Computed values

## Ag2GeSSe2 [Cmc21]
mBEEF results
computed energy gap: 0.50 eV